## amorphous InGaZnO4 quenched at 3 K/ps, Ga atom (bonded to 5 O; 3.47 Å from the defect) at interstitial H (charge +1; as a hydroxyl; nearest metals Ga at 2.5 Å, Zn at 2.7 Å, Zn at 2.7 Å, In at 2.8 Å and Zn at 2.8 Å)
r²SCAN results
remark: such values missed their lab check; a learned potential made the glass
quadrupole interaction constant C_Q of the ⁷¹Ga nucleus: 4.6 MHz
electric-field-gradient (EFG) asymmetry η: 0.84